Computed values

compound  symmetry  functional  400–700 nm absorption cross section per volume of a sphere in water in the small-particle limit [μm²/μm³]  700–1350 nm absorption cross section per volume of a sphere in water in the small-particle limit [μm²/μm³]
In1 Sc1 Y2  Imm2  r²SCAN  19  6.8
Au4 In1 Mg5  P4/mmm  r²SCAN  8.1  1.4
Ge3 La1 Ni1  I4mm  r²SCAN  12  3.7
Cu1 Nb1 Zn11  C2/m  r²SCAN  8.8  4.8
V6SnP  Pm-3  r²SCAN  11  3.6
TaRh2Zn  Fm-3m  r²SCAN  7.9  5.8
Bi3 Ge1 Pt2  Pm  r2SCAN+rVV10  11  3.8
In6 Sn2 Zn1  C2/m  r²SCAN  3.8  0.97
Fe1 Ni1 Rh6  P4/mmm  r²SCAN  7.9  2.1
Fe1 Ga1 Ni1 V1  F-43m  r²SCAN  11  3.9
Ti2PdIn  P4/mmm  r²SCAN  14  5.3
Ca2 Ni2 Zn1  Immm  r²SCAN  19  7.1
LaNi2In3  P6/mmm  r²SCAN  18  6.1
La6 P3 S2 Se1  C2/m  r2SCAN+rVV10  8.5  26
B2 C2 Lu1  P4/mbm  r²SCAN  25  14
dhcp aluminium  -  r²SCAN  2.1  0.66
As3 Se1 Sn4  Cmmm  r2SCAN+rVV10  8.2  5.2
Al2 Fe9 Ta1  P4/mmm  r²SCAN  13  3.4
As1 Ca1 Pd2 Si1  I4mm  r²SCAN  20  7.0
ZrMn2Ge2  I4/mmm  r²SCAN  16  5.8
Ca3 Hf2 N6 Ta1  C2/m  r²SCAN  3.2  21
N2 Sb1 Te2  C2/m  r2SCAN+rVV10  6.5  4.3
Al1 Cu2 Pd6  Fmmm  r²SCAN  21  4.8
Ga1 Ge1 Pd1  F-43m  r²SCAN  11  6.2